{"compound": "GaN–Ga0.4375Al0.5625N heterointerface, (0001) orientation, at the in-plane lattice constant of Ga0.4375Al0.5625N", "method": "HSE06+SOC", "CBO (second layer − the first layer) [eV]": 0.682, "calculated bandgap of the first layer [eV]": 3.29, "calculated bandgap of the second layer [eV]": 4.47}
{"compound": "alpha-rubidium azide", "method": "r2SCAN+rVV10", "cell volume per atom [Å3/atom]": 18.0}